Computed values

compound & case & method & remark & work function Φ of the uncoated substrate [eV] \\
\hline
pristine (110) facet of Ta & ordered monolayer of the thiol C12H10S (R-SH → RS* + ½ H2, R = biphenyl-4-yl), Γ = 3.72 molecules nm⁻², 2/cell & r²SCAN+rVV10 on rev-vdW-DF2 geometries & not checked against measurements & 5.00 \\
pristine (111) facet of Ir & ordered monolayer of the thiol C2H6S (R-SH → RS* + ½ H2, R = ethyl), Γ = 5.24 molecules nm⁻², 1/cell & BEEF-vdW on rev-vdW-DF2 geometries & not checked against measurements & 5.72 \\